[RPBE on rescaled r2SCAN geometries] cubic Al3Sc (scandium trialuminide) (#221), He bound to the Al vacancy (remark: not checked against measurements): log10 of the vacancy-to-host-atom ratio at which half of the helium is trapped at 100 °C = -23.3, log10 of the vacancy-to-host-atom ratio at which half of the helium is trapped at 400 °C = -13.4, log10 of the vacancy-to-host-atom ratio at which half of the helium is trapped at 800 °C = -8.8